Simulation summary

| crystal | system | method | remark | SH-radical binding energy (bound if >0), q = +1 before and after binding [eV] | SH binding energy referenced to the isolated radical (E_F at the conduction band edge E_C of amorphous InGaZnO4, positive if favorable) [eV] |
|---|---|---|---|---|---|
| an O vacancy with added SH near the interface of amorphous Al2O3 on amorphous InGaZnO4 | 0.2 Å into the amorphous InGaZnO4 from interface 1 | HISS | one site in one model; the passivant doesn't stay bonded at the defect; not checked against measurements | 3.24 | 2.39 |